Computed values

Calculations on Ti₂NbCN₂ (Amm2) with r2SCAN yield a longest C bond length in the first coordination shell of 2.183 Å.
Calculations on ordered Sn₀.₂Si₀.₈C (Cm) (-0.5% [010] uniaxial strain) with PBEsol yield a longest C bond length in the first coordination shell of 2.152 Å and a mean transverse normal strain of 0.089 %.
Calculations on PbSi₂C₃ (Imm2) (+2.4% [010] uniaxial strain) with PBE yield a longest C bond length in the first coordination shell of 1.947 Å and a mean transverse normal strain of -0.430 %.
With PBEsol, we obtain for Li4C2PN3 (Amm2) a longest C bond length in the first coordination shell of 1.244 Å.